Within MACE-MPA-0 (machine-learned potential), AlYO3 (space group R-3, no. 148) is found to have a shear modulus (Hill average) of 69.54 GPa, a Young's modulus (Hill average) of 183.6 GPa, an elastic constant C11 of 287.9 GPa, an elastic constant C12 of 144.3 GPa, an elastic constant C13 of 95.32 GPa and an elastic constant C33 of 286.6 GPa.
Within rSCAN, Zr6C2PN (space group R3) (remark: doubtful: it includes the strain energy of another functional's geometry) is found to have an energy of mixing from Zr3CN and Zr3CP in the R3c structure of 15.66 meV/atom.
Within MACE-MPA-0 (machine-learned potential), neutral antisite Pt on the Si sublattice in tetragonal Pt2Si (24-atom simulation cell, Si-rich chemical potentials) (remark: doubtful) is found to have a defect formation energy of 4.68 eV.
A P-for-Se substitution in Mo2S3Se (space group P3m1, no. 156) (site fraction 1/4) was studied in rev-vdW-DF2, where its lattice constant a equals 3.205 Å, its lattice constant c equals 12.27 Å, its mean distance from the doped site to its 3 nearest neighbours equals 2.416 Å and its change in volume per atom equals -1.478 %.
A neutral Ge vacancy (site 6 of 7) in SiGe7 (space group Cm) (32-atom cell, Ge-rich) was studied in MS2 (remark: doubtful: it includes the strain energy of another functional's geometry), where its defect formation energy equals 2.80 eV.
Within PBEsol, AlBP2 (space group P-4m2, no. 115) (remark: doubtful: the cell and its end members may not have kept one structure) is found to have an energy of mixing from BP and AlP in the F-43m structure of 260.1 meV/atom.
A N-for-O substitution (next to 1 Ta) in TaAlSr4O8 (space group C2/m, no. 12) (12.5% N substitution) was studied in r2SCAN, where its computed widest gap near the Fermi level equals 2.006 eV and its computed gap between filled and empty levels equals 1.259 eV.
Neutral antisite S on the Mo sublattice in MoNbS2Se2 (space group P3m1, no. 156) (24-site supercell, all Δμ = 0 relative to the elemental phases) was studied in LAK (remark: doubtful: it includes the strain energy of another functional's geometry), where its defect formation energy equals 6.33 eV.